Calculated properties

DD-RSH-CAM run on MgZn7Se8 in F-43m, no. 216, point defect Al_i, ordered phase of the alloy (remark: the guest may have taken a host atom's site; this charge state isn't settled) finished: distance between Al and its nearest neighbor Se in the +3 charge state = 2.37 angstrom, distance between Al and its nearest neighbor Zn in the +1 charge state = 2.43 angstrom
one-shot HSE06 on r2SCAN+rVV10 orbitals and geometries run on freestanding (001)-oriented monoclinic ZrO2 (P21/c) thin film with a thickness of 6 cation layers, bare 2×1 supercell of 54 Å² with 1 Sn substituting for Zr, dopants in the surface cation layer (remark: not checked against measurements) finished: solution energy (taking up rutile SnO2 and giving off monoclinic ZrO2) = 0.282 eV per Sn
r2SCAN+rVV10 run on Cl-terminated Si0.5Ge0.5(100)-(2×1) with one Cl per dimer atom, etch step (*Ge)(*Si)SiCl2 + HCl(g) → (*Ge)SiCl3 + *SiH (HCl breaking the Si-Si back bond; once the site has reacted with 1 HCl), 1.22 nm² slab model (remark: includes the strain of a crowded layer; one random arrangement of the alloy; other bonds change too) finished: new Si-Cl bond length in the product = 2.04 angstrom, new Si-H bond length in the product = 1.48 angstrom
r2SCAN on r2SCAN+rVV10 geometries run on clean Al(111) surface, surface Al atom (bonded to 9 Al, and to O of the adsorbate; 0.1 Å above the adsorbate-free surface's top heavy atom) beside reacted RuO4 (split into O3Ru (on Al) and O (on Al)), surface coverage 0.91 nm⁻² (remark: other products may be lower) finished: Q_Bader of Al (ground state) = 0.68 e, Al Bader charge (core-hole state, incl. hole charge) = -0.47 e
binary-encounter-Bethe (BEB) theory on Hartree-Fock orbitals with an ωB97M-V threshold run on gaseous NbCl4(OtBu), name: (tert-butoxo)tetrachloroniobium (remark: not checked against measurements) finished: electron-impact ionization rate constant (Maxwellian EEDF, T_e = 2 eV) = 3.3e-16 m³/s, electron-impact ionization rate constant (Maxwellian EEDF, T_e = 3 eV) = 3.5e-15 m³/s, electron-impact ionization rate constant (Maxwellian EEDF, T_e = 5 eV) = 2.8e-14 m³/s, electron-impact ionization rate constant (Maxwellian EEDF, T_e = 10 eV) = 1.7e-13 m³/s
RPBE on r2SCAN geometries run on B on W's site in amorphous Ru46W28N26, mean over sites (remark: not checked against measurements; a learned potential made the glass; only 1 site gave a value; sites were chosen for an easy hop of the host's atom) finished: jump barrier into an adjacent tungsten vacancy = 1.94 eV
r2SCAN run on Ga vacancy near the interface of SiO2 on the polar faces of Al0.25Ga0.75N, 5.8 Å into the Al0.25Ga0.75N from interface 1, the metal face, (0001), of Al0.25Ga0.75N against SiO2, at a site bonded to 4 N, Fermi level at the VBM of Al0.25Ga0.75N, against α-Ga (remark: one site in one model; not checked against measurements) finished: defect formation energy in charge state -1 = 7.92 eV
HSE06 on r2SCAN geometries run on an extra Ni atom in hydrogenated amorphous silicon, with 10% H, charge 0, mean over cells' lowest sites (remark: not checked against measurements; a learned potential made the glass; the glass settled further in some cells) finished: E_sol (ref. free Ni atom) = -3.96 eV
B3LYP-D4/C-PCM run on second transition state in the aqueous oxidation of the Si-H bond of SiH2(GeH3)-H (a cluster model of SiGe) by H2O2 with NH3, 3 further explicit waters, etchant at 1 mol/L, its parts already together, multistep oxidation; at this point: H-O forms, Si-H breaks and O-O breaks finished: distance between the central Si and the leaving H = 1.613 angstrom, imaginary frequency magnitude = 632 1/cm
r2SCAN run on polar orthorhombic HfO2 in Pca21, no. 29, (Si_Hf–N_O) defect complex, charge +3, at a 3-fold site of O, C1 symmetry, atom: the defect's Si, with 4 O and 1 N as neighbours finished: largest eigenvalue of the on-site force-constant matrix (all other atoms held fixed) = 41.0 eV/Å², on-site force constant along the intermediate principal axis (all other atoms fixed) = 30.9 eV/Å², on-site IFC (softest axis, other atoms fixed) = 22.8 eV/Å²
ωB97M-V//r2SCAN+rVV10 run on BaF2(111) facet, reaction Ba* + 2 F* + 2 Ga(NMe2)3(g) → Ba vacancy + Ba(NMe2)2(g) + 2 GaF(NMe2)2(g) at a top Ba atom (originally bonded to 7 F), A = 1.48 nm² per surface cell (remark: r2SCAN+rVV10 missed its lab check on which materials etch) finished: overall ΔE per removed atom = 8.27 eV
HSE06 ΔSCF on r2SCAN geometries run on amorphous indium gallium zinc oxide with an atomic ratio of In:Ga:Zn = 2:1:3, O atom (neighbours In at 2.05 Å (which has 5 O), In at 2.09 Å (6 O), In at 2.11 Å (6 O); 2.95 Å from the defect) at interstitial H (charge -1; as H on metal; nearest metals Zn at 1.7 Å, In at 1.9 Å, Zn at 2.9 Å, Zn at 3.4 Å and Ga at 3.5 Å) (remark: not checked against measurements; a learned potential made the glass; usually not the lowest form at this charge; includes a lasting rearrangement of the glass; without the cell's charged background, about 0.2 eV higher per unit of positive charge) finished: XPS chemical shift ΔE_b of the O 1s level relative to its mean in the defect-free film = -0.78 eV
r2SCAN ΔSCF on HSE06 geometries run on Al2O3 on GaN(0001), Al atom (bonded to 4 O at 1.73 to 1.83 Å; 2.3 Å from the defect's centre; 2.1 Å into the amorphous Al2O3 from the interface at the Ga face (0001) of GaN) at an O vacancy with added 2 H (charge +4; 1.7 Å into the amorphous Al2O3 from the interface at the Ga face (0001) of GaN) in a stack (remark: atoms' shifts narrowly missed their lab check; one small model of the interface; the glass has partly ordered; includes a wider rearrangement of the stack; the passivant doesn't stay bonded at the defect; the frozen core made Al's shifts 12% off in test molecules) finished: ΔBE(Al 2p) vs. the interior mean of defect-free amorphous Al2O3 = 1.80 eV
DD-PBE0 on r2SCAN geometries run on extra Mn atom in porous organosilicate glass (SiCOH) with two methyl groups to three Si, charge state q = +1, arithmetic mean over cells (remark: not checked against measurements; the glass is a bond-switching model; a lower path may be missing) finished: ΔE‡ for 10 Å migration from the lowest-energy site = 0.68 eV
binary-encounter-Bethe (BEB) theory on G0W0 levels//ωB97X-D3(BJ) run on gaseous NbO(OH), name: hydroxooxoniobium (remark: not checked against measurements) finished: total cross section for ionization by electron impact at 8 eV = 0.101 Å², total cross section for ionization by electron impact at 10 eV = 0.599 Å², total cross section for ionization by electron impact at 12 eV = 1.07 Å², total cross section for ionization by electron impact at 15 eV = 2.39 Å², total cross section for ionization by electron impact at 20 eV = 4.35 Å², total cross section for ionization by electron impact at 30 eV = 6.78 Å²
BEEF-vdW on rev-vdW-DF2 geometries run on wurtzite ZnO, clean (10-10) surface, ordered monolayer of the carboxylic acid C8H8O2 (R-COOH → RCOO* + H*, R = benzyl, H* on a surface anion), molecular coverage 2.39 nm⁻², 2 per periodic cell (remark: this kind of calculation missed its lab check; such changes were mostly too negative) finished: ΔWF upon coating (vacuum-level offset, band bending not included) = -1.06 eV
r2SCAN on r2SCAN+rVV10 geometries run on amorphous InGaZnO4, reaction In-O + NH3 → In-NH2 + H-O of one molecule with one In-O bond, at one 2.19 Å bond picked as typical, with the attacked In bonded to 6 O, and the leaving O to 4 In at angles of 108°, 112° and 139° to the bond (remark: not checked against measurements; a learned potential made the glass; the search is unsure in glasses with a metal) finished: pre-reaction complex (PRC) formation energy from the free gas molecule and the empty glass host = 1.44 eV
rev-vdW-DF2 run on decomposition of SiH2I2* to SiH2I* + I* over silicon-terminated NbSi2(10-12) with preadsorbed fluorine (16.3 atoms/nm²), lateral cell area: 1.53 nm² (remark: this method missed its lab check on clean surfaces' barriers; the layer has a lower arrangement that the search missed; the surface itself rearranges; the layer rearranges into a higher form than its reference, and a lower one may exist; may include a further rebuilding of the surface; only an estimate, as no saddle converged; it binds differently on the clean surface) finished: change in apparent activation energy relative to the clean surface, both measured from the gas phase = 3.50 eV
B3LYP-D4/C-PCM run on first transition state in the aqueous cleavage of the Si-Si bond of SiF3-SiH2CH3 (a cluster model of carbon-doped silicon) by HF, 3 further explicit waters, etchant at 1 mol/L, associative path; at this point: Si-F forms and H transfer finished: length of the Si–Si bond to the leaving group = 2.333 angstrom, imaginary frequency magnitude = 139 1/cm, internuclear distance of the nascent Si–F bond = 2.412 angstrom, attack angle relative to the bond to the leaving group = 76 °
PBE0-D3(BJ)/SMD//B3LYP-D4 with no outer waters and a literature proton hydration energy run on [TiF2(H2O)4]²⁺/[TiF2(H2O)4]⁺ redox pair in water (remark: the same calculation in ωB97M-V/SMD missed its lab check; the method's mean absolute error on like measurements is 0.38 V) finished: standard-state reduction potential referenced to SHE = 0.95 V
r2SCAN+rVV10 run on CHF3 adsorbed on bare Pt(111), coverage 0.94 per nm², intact finished: shortest nonbonded H···Pt distance between adsorbate H and surface Pt = 2.76 angstrom, largest change in C–H bond distance upon adsorption = 0.005 angstrom, largest change in C–F bond distance upon adsorption = -0.005 angstrom
r2SCAN+rVV10 on rev-vdW-DF2 geometries run on unmodified RuAl (110) surface, ordered monolayer of the amine C12H27N (R-NH2 → RNH2*, R = dodecyl), molecular coverage 3.99 nm⁻², 1 per periodic cell (remark: this kind of calculation missed its lab check; r2SCAN+rVV10's magnetism here may be an artefact; such changes were mostly too negative) finished: WF shift vs. uncoated substrate = -2.68 eV
DD-r2SCAN run on zincblende InP in F-43m, no. 216, point defect Ag_In, spin-polarized, total moment 2 μB at charge state 0 and 1 μB at charge state -1 (remark: such values missed their lab check) finished: Franck–Condon shift d_FC in charge state 0, from the geometry of charge state -1 = 0.10 eV, S_HR in charge state 0, from the geometry of charge state -1 = 7.0, effective harmonic phonon energy of the q = 0 potential energy curve in the 0/-1 configuration coordinate diagram = 11 meV, Franck–Condon shift d_FC in charge state -1, from the geometry of charge state 0 = 0.11 eV, S_HR in charge state -1, from the geometry of charge state 0 = 7.6, effective harmonic phonon energy of the q = -1 potential energy curve in the 0/-1 configuration coordinate diagram = 12 meV
rev-vdW-DF2 run on alpha-cristobalite SiO2 (101) surface carrying 4.9 × 10¹⁴ single silanols/cm², band of the Hf-O stretch of OH bonded to Hf (mixed with the Hf-O stretch of O bonded to Hf and Ti; Hf-O stretch of OH bonded to Hf and Ti; one mode per cell) at the reacting site after the step Hf-O-H* + TiCl4 → Hf-O-TiCl3* + HCl (earlier: HfCl4 binds at O-H and loses Cl as HCl, then H2O replaces the grafted group's Cl with OH, releasing HCl (three times)), A_cell = 1.6 nm² (remark: the product may have lower forms) finished: ⟨d⟩ of the stretching bonds = 1.969 angstrom
RPBE//rev-vdW-DF2 run on reaction Cu(acac)2* + H* → Cu(acac)* + Hacac* on Al/Cu-terminated θ-CuAl2(101), Hacac: acetylacetone (enol), acac: acetylacetonate (remark: this method puts whole depositions too far uphill) finished: ΔE_rxn (species adsorbed separately) = 0.54 eV
harmonic transition-state theory on rev-vdW-DF2 run on reaction C2H2* → 2 CH* on Sc/Si-terminated ScSi(010) (axes c < a < b) (remark: this method missed its lab check on barriers) finished: 200 °C forward rate constant, log10(k/s⁻¹) = 0.2, 300 °C forward rate constant, log10(k/s⁻¹) = 2.6, 400 °C forward rate constant, log10(k/s⁻¹) = 4.3, log10 of the reverse rate coefficient in s⁻¹ per surface site at 300 °C, for unit coverages of the reacting species = 3.4, log10 of the fraction of gas-phase collisions with the surface that lead to reaction at 300 °C = 0.0
r2SCAN on HSE06 geometries run on α-Al2O3 in R-3c, no. 167, (Zn_Al–Si_Al) defect complex, charge -1, spin 1/2, about C1 symmetry, nucleus: Si with 3 O at 1.68 to 1.74 Å, part of the defect and with the most spin (remark: this charge is never the stable one; the isotropic part lacks core polarization) finished: isotropic HFCC of ²⁹Si = -2459 MHz, axial component b of the ²⁹Si hyperfine tensor (A∥ = a + 2b) = -47.2 MHz
HSE06 on r2SCAN geometries run on amorphous indium gallium zinc oxide with an atomic ratio of In:Ga:Zn = 1:4:1, O atom (bonded to 3 Ga; 3.55 Å from the defect) at an O vacancy holding one H (charge +1; as H on metal; the missing O was bonded to 2 Ga and 1 Zn; nearest metals Ga at 1.7 Å, Ga at 2.2 Å, Zn at 2.7 Å, Ga at 2.9 Å and Ga at 3.5 Å) (remark: such values missed their lab check; a learned potential made the glass) finished: ¹⁷O NMR quadrupolar coupling parameter C_Q = 6.11 MHz
r2SCAN with semicore states run on amorphous indium gallium zinc oxide with an atomic ratio of In:Ga:Zn = 1:2:1, O atom (bonded to 2 In and 2 Zn at 2.00 to 2.26 Å), quenched sample no. 7, free of defects (remark: such values missed their lab check; a learned potential made the glass) finished: ¹⁷O NMR quadrupolar coupling parameter C_Q = -2.48 MHz
B3LYP-D4/C-PCM run on intermediate (IM) on the aqueous-phase pathway for Ti–O bond breaking by HCl in the Ti(OH)3-OTi(OH)3 cluster model of TiO2, 3 further explicit waters, etchant at 1 mol/L, its parts already together, a path on which the metal first binds the new group; at this point: with the bond whole and a new group other than water on the metal finished: distance between the central Ti and the leaving O = 1.933 angstrom, new Ti–Cl bond length = 2.412 angstrom, angle between the newly bound group and the leaving group at the reaction center = 156 °
rev-vdW-DF2 run on elementary step SiN(CH3)2* + H* → HN(CH3)2* + Si* on CoSi2(110) with mixed Co/Si termination (remark: not checked against measurements) finished: ΔE_rxn (species adsorbed separately) = 0.31 eV
detailed balance with unit sticking on rev-vdW-DF2 run on AlH2(Me-amd) adsorbed on Al-terminated NiAl(100), Me-amd: N,N'-dimethylacetamidinate (remark: this method missed its lab check on binding energies) finished: log₁₀ of the desorption rate coefficient in s⁻¹ at 200 °C = -17.6, log₁₀ of the desorption rate coefficient in s⁻¹ at 300 °C = -10.8, log₁₀ of the desorption rate coefficient in s⁻¹ at 400 °C = -6.1